r²SCAN gives Yb₅Si₃C (P6₃/mcm) a V/N of 21 Å³ per atom.

r²SCAN predicts that Sr4In3Ga (Pmm2) has a reflectivity (450 nm) of 53 %, a reflectivity (550 nm) of 54 %, a reflectivity (633 nm) of 57 % and a reflectivity (650 nm) of 58 %.

r²SCAN predicts that double perovskite Ca₂LuNbO₆ has a n(O 2p) per atom summed over filled states of 5.1 and a normalized first moment of the occupied O 2p projected density of states about the VBM of -1.83 eV.

r²SCAN predicts that HfRhPtZn (I4̄m2) has a minimum Hf–Pt interatomic distance of 2.75 Å, a minimum Hf–Rh interatomic distance of 2.75 Å and a minimum Rh–Zn interatomic distance of 2.75 Å.